First-principles data

Formula, Symmetry, System, Theory, Remark, Result
ordered In0.5Ga0.5P0.5Sb0.5, No. 156, on the lattice of InGaAsSb, DFT (PBE), -, G_Hill 24.57 GPa; Hill Young's modulus EH 60.34 GPa; elastic tensor component C11 68.90 GPa; elastic tensor component C12 23.24 GPa; elastic tensor component C13 14.37 GPa; elastic tensor component C33 91.64 GPa
Hf4Zr3Sn, Pmm2, -, MACE-MPA-0 (machine-learned potential), without LO-TO splitting, ω_max(Γ) 127 cm^-1
Au2AgIn, P-6m2, -, SevenNet-l3i5 (machine-learned potential), -, E_form 0.0 eV per atom
WTaCSi, No. 160, on the lattice of TaNbCSi, DFT (PBEsol), -, electronic DOS in a window of about ±0.2 eV centered on the Fermi energy 0.735 states/eV per atom; mean carrier speed at the Fermi energy 4.065 10⁵ m/s
Zn3Pt2, No. 194, -, DFT (PBE), -, calculated band-gap energy 0.0 eV
Hf2ZrTiO8, P-42m, -3% biaxial strain in the (001) plane, DFT (PBE), -, conduction-band effective mass 2.29 m_e
InAl3P2As2, Pmm2, "+1.6% uniaxial strain along [100], other dimensions held", DFT (r2SCAN), -, conduction-band effective mass 0.30 m_e
ordered WSe0.25Te1.75, No. 156, -, DFT (PBEsol), doubtful: it includes the strain energy of another functional's geometry, E_form -0.1 eV per atom